Within harmonic transition-state theory on rev-vdW-DF2, Al(CH₃)I₂(ads) → Al(CH₃)I(ads) + I(ads) on the Mo(111) surface (remark: this method missed its lab check on barriers) is found to have a 200 °C forward rate constant, log10(k/s⁻¹) of 11.4, a 300 °C forward rate constant, log10(k/s⁻¹) of 11.5, a 400 °C forward rate constant, log10(k/s⁻¹) of 11.6, a log10 of the reverse rate constant in s⁻¹ at 300 °C, per site at unit coverages of 6.4 and a log10 of the fraction of gas-phase collisions with the surface that lead to reaction at 300 °C of 0.0.